A substitutional Ti atom in Si (silicon) (charge -1, spin 1/2, about D2d symmetry, nucleus: Si with 4 Si at 2.33 to 2.36 Å, 3.89 Å from the atom with the most spin, mean of 8 alike) was studied in HSE06 (remark: sensitive to the k-mesh; the isotropic part lacks core polarization), where its Si-29 contact hyperfine constant equals -22.6 MHz and its A_dip(²⁹Si) (A∥ = A_iso + 2A_dip) equals -0.64 MHz.